First-principles data

Task: estimate the GGA-PBE result for ordered CsGeBr1.5I1.5 (No. 47) (at 1.5 GPa).
Answer: longest Br–X distance (X = first-shell neighbor) 2.871 Å and volume change -6.213 %

Q: What does PBE+D3(BJ) give for ordered RuCl0.5Br2.5 (No. 38) (-0.5% uniaxial strain along [100])?
A: The longest Br–X distance (X = first-shell neighbor) is 2.499 Å and the mean strain normal to the load axis is 0.119 %.

Task: estimate the rev-vdW-DF2 result for BiCrS2Br2 (No. 25) (+3.6% uniaxial strain along [010]).
Answer: longest Br–X distance (X = first-shell neighbor) 2.911 Å and mean strain normal to the load axis -1.586 %

Q: What does GGA-PBEsol give for YTlBr4 (No. 65)?
A: The longest Br–X distance (X = first-shell neighbor) is 2.825 Å.

Task: estimate the GGA-PBEsol result for Rb3Ge3Br2ClI6 (No. 8) (+0.75% biaxial strain in the (001) plane).
Answer: longest Br–X distance (X = first-shell neighbor) 2.551 Å and out-of-plane strain ε⊥ for the (001) orientation -0.871 %

Task: estimate the GGA-PBEsol result for CdHgPBr (No. 25).
Answer: longest Br–X distance (X = first-shell neighbor) 3.071 Å

Q: What does GGA-PBEsol give for Cs3Cl2Br (Immm) (-2.4% uniaxial strain along [100])?
A: The longest Br–X distance (X = first-shell neighbor) is 3.564 Å and the mean strain normal to the load axis is 0.855 %.

Q: What does DFT-LDA give for Ru2PS2Br (P21) (+1.5% biaxial strain in the (001) plane)?
A: The longest Br–X distance (X = first-shell neighbor) is 2.692 Å and the out-of-plane strain ε⊥ for the (001) orientation is -0.652 %.